bare Al(111), recoil ejection of Al from the surface, kick 50° from the outward normal at a random open azimuth to the Al atom, which has 9 Al-Al bonds to the surface and is outermost, 0.83 nm² cell at 0 K, one trajectory after a recoil of 6.658 eV by r2SCAN molecular dynamics -> instantaneous E$_{k}$ of Al in the surface-normal direction at 81.51 fs 1.44 eV, instantaneous E$_{k}$ of Al in the surface-normal direction at 98.33 fs 0.98 eV, instantaneous E$_{k}$ of Al in the surface-normal direction at 119.93 fs 0.66 eV, instantaneous E$_{k}$ of Al in the surface-normal direction at 143.37 fs 0.51 eV
bare α-Al2O3(0001), recoil ejection of Al from the surface, outward normal impulse on the aluminum atom, bound to the surface via 6 oxygen neighbors and recessed 1.01 Å from the highest atom, recoil energy 25.2 eV, one trajectory in a 1.37 nm² cell at 0 K by r2SCAN molecular dynamics -> instantaneous E$_{k}$ of Al in the surface-normal direction at 34.21 fs 7.99 eV, instantaneous E$_{k}$ of Al in the surface-normal direction at 40.36 fs 6.77 eV, instantaneous E$_{k}$ of Al in the surface-normal direction at 48.51 fs 5.33 eV, instantaneous E$_{k}$ of Al in the surface-normal direction at 56.12 fs 4.30 eV, instantaneous E$_{k}$ of Al in the surface-normal direction at 66.42 fs 3.30 eV, instantaneous E$_{k}$ of Al in the surface-normal direction at 78.17 fs 2.55 eV
pristine (110) facet of NiAl, recoil ejection of Al from the surface, kick along the outward normal to the Al atom, which has 6 Al-Ni and 4 Al-Al bonds to the surface and is outermost, 0.92 nm² cell at 0 K, one trajectory after a recoil of 6.623 eV by r2SCAN molecular dynamics -> instantaneous E$_{k}$ of Al in the surface-normal direction at 7.91 fs 6.19 eV, instantaneous E$_{k}$ of Al in the surface-normal direction at 16.28 fs 5.24 eV, instantaneous E$_{k}$ of Al in the surface-normal direction at 23.92 fs 4.29 eV, instantaneous E$_{k}$ of Al in the surface-normal direction at 34.25 fs 3.26 eV, instantaneous E$_{k}$ of Al in the surface-normal direction at 46.12 fs 2.47 eV, instantaneous E$_{k}$ of Al in the surface-normal direction at 57.36 fs 1.93 eV